First-principles data

Within r²SCAN molecular dynamics, the recoil ejection of Br from the surface of (100)-oriented Si slab with a 2×1 reconstruction and every dimer atom singly terminated by Br (kick along the outward normal to the Br atom, which has 1 Br-Si bond to the surface and is outermost, 1.18 nm² cell at 0 K) (remark: this method missed its lab check on differences between elements' cohesive energies; from the kinematics of one elastic head-on hit from behind, so not a sputtering threshold) is found to have a minimum He ion energy needed to transfer the threshold recoil energy of 26.3 eV, a minimum Ne ion energy needed to transfer the threshold recoil energy of 7.42 eV, a minimum Ar ion energy needed to transfer the threshold recoil energy of 5.38 eV, a minimum Kr ion energy needed to transfer the threshold recoil energy of 4.78 eV, a minimum Xe ion energy needed to transfer the threshold recoil energy of 5.08 eV and an electron beam energy at the knock-on threshold of 152 keV.